DFT results

[ωB97M-V//PBE0-D3(BJ)] gas-phase reaction BiF3 → BiF2 + F (remark: not checked against measurements): bond dissociation enthalpy at 298 K = 426.8 kJ/mol, reaction Gibbs free energy at 298 K and 1 bar = 385 kJ/mol, reaction Gibbs free energy at 500 K and 1 bar = 357 kJ/mol, reaction Gibbs free energy at 700 K and 1 bar = 328 kJ/mol
[r2SCAN+rVV10] TaN/GaN/TaN stack in short circuit ((0001)-oriented wurtzite film, N-terminated (111) electrodes), monodomain ferroelectric 8 cation layers thick, rocksalt-structured TaN strained to be commensurate with it, sharp interfaces (remark: the same calculation in HSE06 missed its lab check; an electrode reconstructed; in GaN, electron barriers came out too high and hole barriers too low): n-type SBH (polarization away from the interface) = 1.16 eV, electron barrier height for polarization directed toward the interface = 0.84 eV, hole Schottky barrier height with polarization pointing away from the interface = 1.17 eV, Schottky barrier for holes Φ_Bp (P toward the contact) = 1.49 eV
[optB88-vdW//rev-vdW-DF2] reaction Al(Me-amd)Cl2* → AlCl2* + Me-amd* on Al-terminated θ-CuAl2(001), Me-amd: N,N'-dimethylacetamidinate (remark: the same calculation in rev-vdW-DF2 missed its lab check): E_TS − E_IS, with the adsorbed reactant as initial state = 0.52 eV, apparent activation barrier, referenced to the gas-phase reactant = -1.51 eV
[PBE0-D3(BJ)/SMD//B3LYP-D4] HF-mediated Si–N bond cleavage in the Si(NHSiH₃)(NH₂)₂-NH₂ cluster model of SiN_x in water, microsolvated by 3 extra waters, 1 mol/L etchant, associative route (remark: this method missed its lab check): Gibbs free energy of association of the separated reactants into the reactant complex at 25 °C = -6.1 kJ/mol, Gibbs free energy of the first transition state (Si-F bond formation) relative to the separated reactants at 25 °C = 13.4 kJ/mol, G(adduct intermediate) − G(separated reactants) at 25 °C = -46.8 kJ/mol, G(TS2) − G(separated reactants) for the Si–N bond-breaking step at 25 °C = -26.5 kJ/mol, ΔG of the product complex vs. separated reactants (25 °C) = -93.0 kJ/mol
[LC-ωPBE-D3(BJ)/SMD//B3LYP-D4 with no outer waters] aqueous conversion of [In(C6H5O2)(H2O)5]²⁺ (octahedral, singlet, ligand bound by 1 phenolic O, protonated at phenolic O) to [In(C6H5O2)(H2O)6]²⁺ (pentagonal bipyramidal, singlet, ligand bound by 1 phenolic O, protonated at phenolic O), balanced by liquid water; ligand, in any protonation state: catecholate (remark: not checked against measurements): standard Gibbs energy change at 25 °C = 28.1 kJ/mol
[PBE0-D3(BJ)//ωB97X-D3(BJ)] gas-phase dissociative ionization e⁻ + AlMe(PH3) → AlMe⁺ + PH3 + 2 e⁻ (remark: not checked against measurements): thermodynamic threshold energy at 0 K = 7.82 eV
[r2SCAN on r2SCAN+rVV10 geometries] bare Ru(0001), surface Ru atom (bonded to 9 Ru, and to Si of the adsorbate; level with the adsorbate-free surface's top heavy atom) beside reacted SiCl4 (split into Cl3Si (on Ru) and Cl (on Ru)), coverage 0.99 per nm² (remark: other products may be lower): ground-state QTAIM charge of Ru = -0.31 e, Bader charge of Ru with the core hole (hole charge included) = -0.59 e
[RPBE//r2SCAN+rVV10] initially bare Si(100), with buckled dimers (p(2×2)), after adsorbing 6.8 HCl per nm², 1.18 nm² cell (remark: a rebuilt layer, which a real surface needn't reach; r2SCAN+rVV10 missed its lab check on level shifts): vacuum level shift relative to the unmodified surface, referenced to the electrostatic potential deep in the slab = 0.43 eV